Simulation summary

Within r²SCAN ΔSCF on r²SCAN+rVV10 geometries, a C atom (in C8H20MoN3; bonded to N and 3 C; one of 2 alike) of the adsorbed product of the step O-Mo(NtBu)2(NMe2)* + NH3 → O-Mo(NtBu)2(NH2)* + HNMe2 (earlier: Mo(NtBu)2(NMe2)2 binds at O-H and loses NMe2 as HNMe2) on α-cristobalite SiO2(101) with 4.9 single silanols per nm² (coverage 0.61 per nm²) (remark: not checked against measurements; the product may have lower forms) is found to have a core-level C 1s binding-energy shift (relative to C bonded to N and 3 C in gaseous Mo(NtBu)2(NMe2)2) of 0.47 eV, an initial-state part of the C 1s shift (relative to C bonded to N and 3 C in gaseous Mo(NtBu)2(NMe2)2) of 0.90 eV and a final-state (screening) part of the C 1s shift (relative to C bonded to N and 3 C in gaseous Mo(NtBu)2(NMe2)2) of -0.43 eV.